Simulation summary

boron phosphide (BP) (space group F4̄3m, No. 216), Sb substituting for B at the (111) coherent twin boundary, rotation twin, charge state 0, relative to the same site in the bulk by r2SCAN (VASP) (remark: not checked against measurements; a lower structure may be missing) => E_site (hexagonal stacking, 1.0 Å from the fault midplane toward the anion face) 0.122 eV, site energy ΔE in a cubic stacking environment, 1.6 Å from the centre of the planar defect towards the cation-terminated face -0.119 eV, site energy at 3.6 Å from the fault center toward the anion face (cubic stacking) 0.146 eV, site energy ΔE in a cubic stacking environment, 4.3 Å from the centre of the planar defect towards the cation-terminated face 0.082 eV, site energy ΔE in a cubic stacking environment, 6.9 Å from the centre of the planar defect towards the cation-terminated face 0.014 eV
Ag (space group Fm-3m), In on Ag's site at the coherent twin boundary on (111), relative to its site in the bulk by RPBE on rescaled r2SCAN geometries (VASP) (remark: not checked against measurements) => segregation energy in a hexagonally stacked layer 0.0 Å from the fault centre -0.014 eV, site energy at 2.4 Å from the fault center (cubic stacking) -0.003 eV
Rh (space group Fm-3m), solute Mo on the (111) surface, unreconstructed, with the B step (close-packed, with a triangular microfacet), on the vicinal (332) surface with terraces 12.3 Å wide, one Mo per 8.0 Å of step, relative to Mo in place of a top-layer Rh atom in the terrace's middle by DFT-PBEsol (remark: not checked against measurements) => site energy of the solute embedded in the step edge in place of one rhodium atom 0.08 eV, E_site (solute replacing top-layer Rh at the step foot) -0.45 eV, E_site (solute adatom attached to the step, μ_Rh = E_bulk per atom) 0.93 eV, site energy as a terrace adatom (extra Rh atom referenced to the bulk) 1.93 eV